DFT results

the reactant complex of the gas-phase abstraction Zn(CH3)2 + Cl → Zn(CH2)(CH3) + HCl, doublet; ωB97X-D3(BJ); d(C–H) for the bond broken by the reaction 1.09 Å; Mayer bond order of the C–H bond broken in the reaction 0.97; r(Cl–H) for the bond made in the reaction 3.35 Å; Mayer bond order of the Cl–H bond formed in the reaction 0.00
amorphous InGaZnO4 of low density (4.75 g/cm³), O atom (of a hydroxyl; neighbours Ga at 2.05 Å (which has 5 O), Zn at 2.15 Å (4 O), In at 2.33 Å (5 O); H at 0.972 Å; 0.97 Å from the defect) at interstitial H (charge +1; as a hydroxyl; nearest metals Ga at 2.4 Å, Zn at 2.6 Å, In at 2.7 Å, Ga at 3.2 Å and Zn at 3.3 Å); LAK ΔSCF on r2SCAN geometries (remark: a learned potential made the glass; includes a lasting rearrangement of the glass; without the cell's charged background, about 0.2 eV higher per unit of positive charge); O 1s binding energy relative to the average for oxygen in the defect-free film 1.61 eV